Calculations on interstitial B at the (211) twin boundary in θ-CuAl2 (1.36 solute atoms per nm²) with RPBE (remark: not checked against measurements; may include another fault beside the boundary) yield a segregation energy from the same sort of site in bulk CuAl₂ (negative if bound) at the most stable site of -0.53 eV.